Simulation summary

Q: What does r2SCAN+rVV10 give for Mg4 O5 Sn1 [No. 139]?
A: The crystal density is 4.51 g cm⁻³, the decomposition energy ΔE$_{d}$ (compound minus competing phases) is 88 meV per atom and the energy of cohesion is 5.12 eV per atom.

Task: estimate the r2SCAN+U result for Fe7 O8 [No. 2].
Answer: net moment per magnetic atom from an unconstrained noncollinear calculation 0.00 μB

Task: estimate the spin-polarised G₀W₀@r2SCAN result for O4 Tc1 Ti1 [No. 109] (start: r²SCAN).
Answer: energy of the lowest unoccupied d state above the CBM (G0W0 from r2SCAN) 0.00 eV

Q: What does r2SCAN+U give for Co3 O6 Sr1 [No. 5]?
A: The maximum local magnetic moment is 1.04 μB, the saturation magnetisation μ_0M_s is 0.00 T and the ferromagnetic stabilization energy relative to the lowest competing magnetic order is -4.4 meV per magnetic atom.

Q: What does r2SCAN give for B7 Re5 [No. 194]?
A: The compression modulus is 345 GPa.

Q: What does r2SCAN+U give for Mn3 O5 [No. 2]?
A: The compression modulus is 160 GPa.

Task: estimate the PBEsol result for Cr1 Mg1 Si1 [No. 129].
Answer: compression modulus 92 GPa

Q: What does r2SCAN give for SrZr2NbN5 [Pnma]?
A: The total magnetic moment per atom is 0.00 μB per atom.

Task: estimate the r2SCAN result for Zr3SiC2 [P63/mmc].
Answer: total magnetic moment per atom 0.00 μB per atom

Task: estimate the r2SCAN result for Gd2 O5 Zn2 [No. 60].
Answer: maximum local magnetic moment 6.82 μB, saturation magnetisation μ_0M_s 0.00 T and ferromagnetic stabilization energy relative to the lowest competing magnetic order -4 meV per magnetic atom

Q: What does r2SCAN give for CaMnAs [P4/nmm]?
A: The crystal density is 4.51 g cm⁻³, the energy of cohesion is 3.56 eV per atom and the DOS(E$_{F}$) is 0.256 per eV per atom.

Q: What does HSE06 give for Ni(NH$_{2}$SO$_{3}$)$_{2}$·4H$_{2}$O [No. 2]?
A: The calculated direct band gap is 6.50 eV.

Task: estimate the r2SCAN result for the (2 0 1) face of Mn3 Ni1 Si1 [No. 198].
Answer: γ$_{surf}$ 1.91 J/m2

Q: What does r2SCAN give for TmSc3O6 [P-1]?
A: The atomic volume is 12.4 A^3/atom.

Task: estimate the r2SCAN+rVV10 result for Ni1 Se5 Te1 [No. 1] (remark: without spin-orbit coupling).
Answer: calculated bandgap 0.11 eV

Task: estimate the r2SCAN result for C3 Mg4 Se1 Y2 [No. 2].
Answer: total magnetic moment per atom 0.00 μB per atom